Computed values

r2SCAN+rVV10 with HSE06 band edges predicts that a film of Pnma TcP₃(100) on P6₃mc ZnO(101̄0) has a VBO (TcP₃ relative to ZnO) of 2.02 eV and a CBO (TcP₃ relative to ZnO) of 0.45 eV. r2SCAN+rVV10 with HSE06 band edges predicts that I41/amd LuVO4(100) on I-42d AgGaTe2(101) has a VBO (LuVO₄ relative to AgGaTe₂) of -3.77 eV and a CBO (LuVO₄ relative to AgGaTe₂) of -0.40 eV. r2SCAN+rVV10 gives a film of Fd3̄m Si(110) on I4̄2d ZnSnP₂(110) (remark: not checked against measurements) a VBO (Si relative to ZnSnP₂) of 0.02 eV and a CBO (Si relative to ZnSnP₂) of -0.52 eV. r2SCAN+rVV10 with HSE06 band edges gives Pnma GeS(100) on Pnma TaVO5(100) a VBO (GeS relative to TaVO₅) of 3.08 eV and a CBO (GeS relative to TaVO₅) of 1.27 eV.